Simulation summary

AgNbS2 (space group R-3m, No. 166) by HSE06 → theoretical least direct gap 1.02 eV
AgAsS (space group Pnma, No. 62) by HSE06 → theoretical least direct gap 0.72 eV
Rb2Mg2HF5 (space group P4/mmm) by HSE06 → theoretical least direct gap 7.60 eV
Ba2H2ICl (space group P4mm, No. 99) by HSE06 → theoretical least direct gap 4.24 eV